When orthorhombic YF3 (space group Pnma) is calculated with r2SCAN+rVV10, the formation energy per atom is -4.54 eV atom⁻¹. Experimentally, it has a formation enthalpy of -410.7 kcal/mol (orthorhombic, 298 K).

When Sr$_{32}$Ge$_7$RuN$_{32}$ (space group C2) is calculated with r2SCANh, the cell volume per atom is 18.1 Å³ per atom.

When W$_3$LiSi$_6$ (space group P4/nmm) is calculated with r2SCAN+rVV10, the bulk elastic modulus is 145 GPa.

We ran r2SCAN meta-GGA on Y$_4$Si$_2$PO$_8$Cl (space group P2$_1$/m) and found that its formation energy per atom is -3.23 eV atom⁻¹.

We ran HSE06 hybrid DFT on Al$_4$SiO$_8$ (space group C2/m) and found that its computed energy band gap is 6.63 eV. Experiment gives Al4SiO8 (mullite, Pbam) a band gap of 7.7 eV (single crystal, electron energy loss).

When MgNa$_2$GeO$_4$ (space group Pc) is calculated with HSE06 hybrid DFT, the computed energy band gap is 5.16 eV.

When Sc$_2$LaS$_4$ (space group Cmcm) is calculated with r2SCAN meta-GGA, the cell volume per atom is 21.3 Å³ per atom.

When Ni2Zn3Ge (space group Fd-3m) is calculated with r2SCAN+rVV10, the formation energy per atom is -0.22 eV atom⁻¹.

We ran the study of adsorption in HSE06 (starting from r2SCAN's structures) on a (100) slab of CuNaSe (space group Pnma) and found that its CO adsorption energy (HSE06) is -0.18 eV.

We ran r2SCAN meta-GGA on Mo$_6$Zn$_7$Ca$_5$O$_{30}$ (space group P1) and found that its cell volume per atom is 12.8 Å³ per atom.

We ran r2SCAN meta-GGA on a (112) slab of Mn$_3$B (space group Cmcm) and found that its surface formation energy is 2.29 J m⁻².

We ran r2SCAN meta-GGA on Cd$_2$Pd$_3$Mn (space group P2/m) and found that its net magnetization is 0.00 μB/atom.